DFT results

- reaction Ni(iPr-dad)2* → Ni(iPr-dad)* + iPr-dad* on Al-terminated NiAl(100), iPr-dad: 1,4-diisopropyl-1,4-diazabutadiene: r2SCAN+rVV10//rev-vdW-DF2 (remark: this method puts whole depositions too far uphill) energy change of the surface reaction, each species adsorbed on its own -4.19 eV
- hydrogen incorporated substitutionally at one lattice site 2.0 Å into ferromagnetic nickel from its (111) surface, H sitting off-center within the vacancy, E_f of the vacancy included: BEEF-vdW on rescaled rev-vdW-DF2 geometries (remark: the same calculation in rev-vdW-DF2 missed its lab check on pure metals) H-for-Ni substitution energy vs. ½ H2(g) and ferromagnetic bulk Ni 1.33 eV, E_seg (vs. equivalent site 4.0 Å deep, negative when this site is preferred) -0.20 eV
- (111) surface of germanium with every outermost atom terminated by a single hydrogen atom, etch step (*Ge)3GeH + F(g) → (*Ge)3Ge• + HF(g) (F• taking H), 1.25 nm² supercell: r2SCAN+rVV10 ZPVE term in ΔEr (sep. reactants → sep. products) 0.05 eV
- rhombohedral ZnInGaO4 [R3m], Na incorporated on the In sublattice (Na_In), BTE-RTA at 300 K, ordered configuration, neutral defect density 1 × 10^20 cm^-3: HSE06 (partly with r2SCAN force constants) + T-matrix and Boltzmann transport (remark: the same calculation in r2SCAN missed its lab check; the real, disordered material conducts heat much less well) vibrational frequency below which modes carry 50% of the phonon heat flux 1.3 THz, phonon MFP Λ at κ_cum/κL = 50% 190 nm